DFT results

According to r²SCAN+U, WFeSrBaO6 (Cm) has a V/N of 13 Å³ per atom.